Simulation summary

r2SCAN+rVV10 predicts that orthorhombic UAgCsS3 (Cmcm, #63) has a net moment of 0.33 μB/atom. hybrid DFT (HSE06) predicts that trigonal Ru3Ba6O14 (P3, #143) has an electronic permittivity of 4.27, a refractive index of 2.07, a birefringence of 0.101, a reflectance below the gap of 0.121 and an electronic polarisability of 51.4 Å³ per formula unit. r2SCAN and r2SCAN+rVV10 gives C6H12FeN8O8 (P-1) a highest polar longitudinal frequency of 3645 cm-1. hybrid DFT (HSE06) predicts that triclinic Ba3Te4O11 (P-1, #2) has an electronic permittivity of 3.50, a refractive index of 1.87, a birefringence of 0.151, a reflectance below the gap of 0.092 and an electronic polarisability of 36.5 Å³ per formula unit. DFT (r2SCAN) gives tetragonal Al2Pt5Y (I4/mmm, #139) a highest phonon frequency of 390 cm-1, a mean phonon frequency of 163 cm-1, a Debye temperature of the mean phonon frequency of 313 K, a widest phonon gap of 62 cm-1, a zero point energy of 30.3 meV/atom and an isochoric specific heat at 298 K of 0.167 J/(g K). r2SCAN+U predicts that K3U2ZrO9 (P3m1) has a nearest neighbours (U–O) of 2.07 Å, a nearest neighbours (Zr–O) of 2.07 Å and a nearest neighbours (K–O) of 2.96 Å. DFT (r2SCAN) gives cubic GaCuPt6 (Fm-3m, #225) an electron phonon coupling lambda of 0.69, a three lowest branches share of lambda of 27 %, a superconducting temperature of 2.8 K, a superconducting temperature anisotropic of 3.5 K, a superconducting temperature by McMillan's formula of 3.0 K and a superconducting temperature by Allen and Dynes formula of 3.1 K. DFT (r2SCAN) predicts that monoclinic UCsO3Cl (P21/m, #11) has a nearest neighbours (U–O) of 1.81 Å, a nearest neighbours (O–Cl) of 2.97 Å and a nearest neighbours (Cs–O) of 3.02 Å. r2SCAN+SOC predicts that orthorhombic silver sulphate (Fddd, #70) has a undoped Seebeck coefficient with scattering by density of states (900 K) of -930 μV/K. DFT (r2SCAN) predicts that CsNdO2 (P63/mmc) (at 600 K) has a lattice thermal conductivity within one 100 nm grain (a) of 2.6 W/(m K), a lattice thermal conductivity within one 100 nm grain (b) of 2.6 W/(m K) and a lattice thermal conductivity within one 100 nm grain (c) of 1.5 W/(m K). DFT (r2SCAN) predicts that monoclinic P2Te2O9 (Cc, #9) (temperature: 600 K) has a cubic forces at classical thermal displacements percent of harmonic of 18, a four phonon percent of heat carrying phonons scattering of 34 and a tunnelling percent of conductivity of 41. DFT (r2SCAN) gives monoclinic aluminium selenide (Cc, #9) a mean longitudinal polar phonon of 34 meV. DFT (r2SCAN) gives hexagonal MoZnN2 (P63/mmc, #194) a rms displacement along one axis at 298 K (Zn) of 0.078 Å, a rms displacement along one axis at 298 K (Mo) of 0.044 Å and a rms displacement along one axis at 298 K (N) of 0.062 Å. DFT (r2SCAN) gives cubic ZrOSe (P213, #198) (temperature: 600 K) a median free path (heat carriers) of 22 nm, a median speed (heat carriers) of 2.7 km/s and a median lifetime (heat carriers) of 6.4 ps. r2SCAN+rVV10 gives MgHgSe2 (Pmn21) a percent change of axes for 1 percent of volume (a) of 0.31, a percent change of axes for 1 percent of volume (b) of 0.35 and a percent change of axes for 1 percent of volume (c) of 0.35. hybrid DFT (HSE06) gives Ag5BiF8 (I-4m2) an electronic permittivity of 3.31, a refractive index of 1.82, a birefringence of 0.054, a reflectance below the gap of 0.085 and an electronic polarisability of 21.6 Å³ per formula unit.